When an O atom (bonded to 3 Hf at 1.99 to 2.24 Å; 3.6 Å from the defect's centre; 3.1 Å into the amorphous HfO2 from the interface) at interstitial O (charge +2; 5.4 Å into the amorphous HfO2 from the interface) in a stack of a-HfO2/a-SiO2 stack is calculated with r²SCAN ΔSCF on HSE06 geometries (remark: atoms' shifts narrowly missed their lab check; one small model of the interface; includes a wider rearrangement of the stack), the core-level O 1s binding-energy shift (relative to the same atom without the defect) is 0.16 eV.
When an O atom (bonded to 4 In; 3.10 Å from the defect) at an O vacancy holding one H (charge -1; as H on metal; the missing O was bonded to 3 In and 1 Zn; nearest metals In at 2.2 Å, In at 2.2 Å, Zn at 2.3 Å, In at 2.3 Å and In at 3.1 Å) in amorphous oxide of In and Zn in the atomic ratio 1:2 is calculated with LAK on r²SCAN geometries (remark: such values missed their lab check; a learned potential made the glass; it may ionize in a larger cell; metals trap two of the electrons, and in HSE06 such forms are almost never as stable as charge +1), the quadrupole coupling C_Q of ¹⁷O is 4.40 MHz.
We ran LDA on zinc blende Al0.67Sc0.33N with Ca on 8.33% of the cation sites and Si on 8.33% of the cation sites (stress-free, one quasi-random Al24Sc16Si4Ca4N48 cell) (remark: not checked against measurements) and found that its energy relative to the wurtzite phase is 88.7 meV per formula unit.
We ran harmonic transition-state theory on RPBE//rev-vdW-DF2 on the reaction Rh(acac)(cod)* → Rh(acac)* + cod* on Rh(111) precovered with 15.9 Zn per nm² (1.57 nm² cell, acac: acetylacetonate, cod: 1,5-cyclooctadiene) (remark: only an estimate, as no saddle converged; may be too fast, as any rise to the separated fragments isn't counted) and found that its log10 of the reaction probability per collision from the gas (300 °C) is -27.4.
When the recoil ejection of Al from the surface of bare Al(110) (kick along the outward normal to the Al atom, which has 11 Al-Al bonds to the surface and lies 1.28 Å below the highest atom, 0.90 nm² cell at 0 K, one trajectory after a recoil of 5.462 eV) is calculated with r²SCAN molecular dynamics, the rise of the Al (at 8.59 fs) is 0.53 Å, the rise of the Al (at 17.82 fs) is 1.07 Å, the rise of the Al (at 25.88 fs) is 1.52 Å, the rise of the Al (at 35.66 fs) is 2.06 Å, the rise of the Al (at 43.9 fs) is 2.50 Å and the rise of the Al (at 54.2 fs) is 3.04 Å.
When breaking of the Si-B bond in SiH2(OH)-BH3⁻ by NH2O⁻ in aqueous solution, with the anion as a cluster model of boron-doped silicon (3 further explicit waters, etchant at 1 mol/L, direct path with no adduct) is calculated with ωB97M-V/SMD//B3LYP-D4 (remark: this method missed its lab check; the change with temperature is unreliable; continuum solvation is poor at so high a charge), the Gibbs energy barrier at 80 °C (largest rise from the reactants or any minimum reached first) is 138.2 kJ/mol and the log10 of the Eyring rate per bond in s⁻¹ (80 °C, 1 mol/L of etchant) is -7.6.
We ran LAK ΔSCF on r²SCAN geometries on an O atom (of a hydroxyl; neighbours Ga at 1.93 Å (which has 4 O), Zn at 2.07 Å (4 O), Zn at 2.31 Å (5 O); H at 0.969 Å; 0.97 Å from the defect) at interstitial H (charge +1; as a hydroxyl; nearest metals Ga at 2.5 Å, Zn at 2.6 Å, Zn at 2.9 Å, Zn at 2.9 Å and Zn at 3.0 Å) in amorphous oxide of Ga and Zn in the atomic ratio 1:5 (remark: a learned potential made the glass; without the cell's charged background, about 0.2 eV higher per unit of positive charge) and found that its core-level O 1s binding-energy shift (relative to its element's mean in the defect-free film) is 2.37 eV.
We ran harmonic transition-state theory on RPBE//rev-vdW-DF2 on the reaction CH2N* → HCN* + H* on Al-terminated NiAl(100) (remark: the barrier may be too low, as DFT didn't follow the whole path) and found that its log10 of the forward rate constant in s⁻¹ (200 °C) is 6.9, its log10 of the forward rate constant in s⁻¹ (300 °C) is 8.0, its log10 of the forward rate constant in s⁻¹ (400 °C) is 8.8 and its log10 of the backward rate constant in s⁻¹ (300 °C, per site at unit coverages) is 6.0.
When a substrate-free layer, 3.02 nm thick, parallel to the (0001) plane of MoP (P-6m2, #187) (19 atomic layers, both faces Mo-terminated, with 5.5 O atoms/nm² adsorbed in an ordered layer on the top face, 300 K, current along [1-100]) is calculated with PBEsol + non-self-consistent spin-orbit coupling on rescaled r²SCAN geometries (remark: not checked against measurements), the ballistic conductance per width (Fermi level shifted by -0.2 eV) is 22.0 G₀/nm, the ballistic conductance per width (Fermi level shifted by -0.1 eV) is 22.4 G₀/nm, the ballistic conductance per width (Fermi level shifted by +0.1 eV) is 21.0 G₀/nm and the ballistic conductance per width (Fermi level shifted by +0.2 eV) is 20.5 G₀/nm.
When a Si dangling bond (backed by two O and one Si) with added SH near the interface of SiO2 on Si0.75Ge0.25(110) strained to Si (1.4 Å into the amorphous SiO2 from interface 1) is calculated with r2SCAN (remark: one site in one model; its depth differs with its charge; this method missed its lab check), the S-H bond length (charge state 0) is 1.348 Å, the harmonic S-H stretch wavenumber (charge state 0) is 2634 cm-1, the anharmonic S-H stretch wavenumber (charge state 0) is 2537 cm-1, the harmonic S-D stretch wavenumber (charge state 0) is 1892 cm-1 and the anharmonic S-D stretch wavenumber (charge state 0) is 1841 cm-1.
When the reaction Al(N(CH3)2)Cl2* → Al(N(CH3)2)Cl* + Cl* on Al/Cu-terminated θ-CuAl2(101) is calculated with r²SCAN+rVV10//rev-vdW-DF2 (remark: this method puts whole depositions too far uphill), the reaction energy (each species adsorbed separately) is 0.10 eV.
We ran HISS on N_O in amorphous Ga-Zn oxide (Ga:Zn = 2:1) (at an O site originally bonded to Ga at 1.82 Å, Ga at 1.95 Å, Zn at 1.98 Å, Fermi level at the conduction band minimum, against ½N2 and ½O2) (remark: a learned potential made the glass; not checked against measurements, and a related check on crystals missed; one site in one model) and found that its formation energy (charge +1) is 5.98 eV and its formation energy (charge -1) is 3.26 eV.
When Ir substituting for In in bixbyite In2O3 (Ia-3, #206) (charge +3, spin 3/2, on the In site with 6 O at a mean 2.18 Å, about S6 symmetry, nucleus: In with 6 O at 2.12 to 2.29 Å, 6.11 Å from the atom with the most spin, mean of 6 alike) is calculated with DD-PBE0 on HSE06 geometries, the quadrupole coupling eQVzz/h of ¹¹⁵In is 183 MHz and the net spin on the atom (in its Voronoi cell) is 0.000 electrons.
When the H interstitial in alpha-SnO (P4/nmm, #129) (charge +1, C1 but nearly Cs symmetry, local vibrational mode: the highest of 3, mainly a stretch of O-H) is calculated with HSE06 at r²SCAN's lattice (remark: the structure may be metastable in r2SCAN), the harmonic wavenumber is 3410 cm-1.
When a hydroxyl's O at interstitial H (charge +1) in amorphous oxide of In and Zn in the atomic ratio 1:1 is calculated with HSE06 on r²SCAN geometries (remark: such values missed their lab check; a learned potential made the glass; some sites aren't minima in HSE06; some sites include a lasting rearrangement of the glass), the size of the quadrupole coupling C_Q of ¹⁷O (mean over the 6 sites where it's bonded to 1 In and 2 Zn) is 5.37 MHz and the size of the quadrupole coupling C_Q of ¹⁷O (mean over the 4 sites where it's bonded to 3 Zn) is 4.21 MHz.
When an added C atom (bonded to 3 O at 1.24 to 1.32 Å; 1.6 Å into the amorphous InGaZn4O7 from the interface) at C on O's site with added H (charge +7; 2.8 Å into the amorphous InGaZn4O7 from the interface) in a stack of a-Al2O3/a-InGaZn4O7 stack is calculated with HSE06 ΔSCF (remark: atoms' shifts narrowly missed their lab check; one small model of the interface; includes a wider rearrangement of the stack; an unsure alignment; atoms move off their sites), the core-level C 1s binding energy (from the valence band maximum of amorphous InGaZn4O7, calibrated to one measured line) is 288.96 eV.
When a single tantalum solute atom on a substitutional site 2.5 Å below the (111) surface of molybdenum is calculated with rev-vdW-DF2 (remark: this method missed its lab check on pure metals), the substitution energy (Ta taken from solid Ta, Mo returned to solid Mo) is -0.31 eV and the segregation energy (from the like site 5.2 Å deep, negative if this site is favored) is 0.05 eV.
We ran r2SCAN on B at the coincidence boundary between Ir (111) and TiN (001) (one solute atom per 1.02 nm², matched at 16:11 surface cells, rotated by 4.3°, TiN strained by 3.6% and 0.3%) (remark: this method missed its lab check; an idealized interface, with no sites tried inside the TiN) and found that its Rice-Wang change in the work of separation per solute atom (negative if embrittling) (solute on the Ir fracture surface) is 1.10 eV and its change in the work of separation per area (solute on the Ir fracture surface) is 0.17 J/m².
We ran r2SCAN on Nb impurity in RhSi (Pnma, #62) (rich limits set by the pure elements or spontaneous vacancies, ignoring other compounds) (remark: not checked against measurements) and found that its equilibrium activation energy of diffusion as an interstitial, from its most stable site (Rh-rich) is 4.27 eV and its equilibrium activation energy of diffusion as an interstitial, from its most stable site (Si-rich) is 4.66 eV.
We ran DD-PBE0 on HSE06 geometries on a Hf–Zr defect pair (Hf_Al–Zr_Al) in wurtzite AlN (P63mc, #186) (charge 0, spin 1, about Cs symmetry, nucleus: Al with 4 N at 1.85 to 1.89 Å, 3.23 Å from the atom with the most spin, mean of 2 alike) (remark: the ground state is unsure; the isotropic part lacks core polarization) and found that its isotropic ²⁷Al hyperfine coupling a is 11.6 MHz and its axial ²⁷Al hyperfine coupling b (A∥ = a + 2b) is 0.80 MHz.
When the dissociation of adsorbed AlCl3 into adsorbed AlCl2 and Cl on Al/Co-terminated CoAl(110) at a preadsorbed Co coverage of 17.6 nm⁻² (0.91 nm² cell) is calculated with harmonic transition-state theory on rev-vdW-DF2 (remark: this method missed its lab check on clean surfaces' barriers; no saddle was found on the path; may be too fast, as any rise to the separated fragments isn't counted; further bonds break past the saddle), the log10 of the reaction probability per collision from the gas (300 °C) is 0.0.
We ran r2SCAN on an O atom (bonded to 3 In and 1 Zn; 2.92 Å from the defect) at an O vacancy (charge 0; the missing O was bonded to 2 In and 1 Zn; nearest metals In at 1.7 Å, In at 1.9 Å, Zn at 2.0 Å, Zn at 2.9 Å and Ga at 3.6 Å) in amorphous 2:1:2 indium-gallium-zinc oxide (remark: not checked against measurements; a learned potential made the glass; with the core hole its sign may differ) and found that its initial-state O 1s binding-energy shift (relative to its element's mean in the defect-free film) is 0.13 eV and its initial-state O 1s binding-energy shift (relative to the same atom without the defect) is -0.02 eV.
When one carbon atom introduced into the amorphous Ta4N structure (mean over cells, without zero-point energy) is calculated with RPBE on rescaled r²SCAN geometries (remark: not checked against measurements; a cell of the glass isn't fully settled; the settled glass's own saddles weren't calculated, which makes the barrier unsure; a most stable site has a host atom moved to another place, and a lower one may have been missed; the glass itself settled at a site, which makes this unsure; for H in metallic glasses such barriers are mostly above the measured ones; a learned potential made the glass), the activation energy of diffusion is 2.31 eV.
When a bilayer of H-MoSTe (S-Mo-Te from the bottom) on H-MoSTe (Te-Mo-S from the bottom) midway between AbA BaB and AbA CbC stacking (sites lettered from the bottom, anions in capitals) is calculated with LDA (remark: not checked against measurements; rough, as the gap is nearly or fully closed), the energy relative to AbA BaB stacking is 13.36 meV per unit cell and the interlayer spacing between the facing atomic planes is 2.944 Å.